Computed values

Q: What does hybrid DFT (HSE06) give for triclinic Ca₂As₂O₇ [P-1]?
A: The calculated band gap is 5.53 eV.

Task: estimate the r2SCAN+rVV10 result for orthorhombic ZrHfNiSi₃ (zirconium hafnium nickel silicide) [Amm2].
Answer: calculated band gap 0.00 eV

Q: What does hybrid DFT (HSE06) give for rhombohedral LaPdAs₂ (lanthanum palladium arsenide) [R-3m]?
A: The calculated band gap is 0.00 eV.

Task: estimate the hybrid DFT (HSE06) result for Mg3ZnO4 [I-42m].
Answer: calculated band gap 4.49 eV

Task: estimate the r2SCAN+rVV10 result for trigonal BaOsAsO₆ [P312] (remark: not the ground state).
Answer: calculated band gap 0.20 eV

Q: What does evGW0@r2SCAN give for delafossite YCuO2 [R-3m]?
A: The calculated band gap is 3.85 eV.
In experiments on YCuO2 (phase not stated), the optical gap is 3.5 eV.

Q: What does DFT (r2SCAN) give for V2Pt [Fmmm] (on the lattice of V2Ni)?
A: The calculated band gap is 0.00 eV.

Q: What does DFT (LDA) give for tetragonal YTaO₄ (yttrium tantalum oxide) [I-4m2] (in the ScTaO₄ lattice)?
A: The calculated band gap is 2.59 eV.
As measured, unstrained YTaO4 (phase not stated) has an optical gap of 5.0 eV (luminescence excitation spectrum).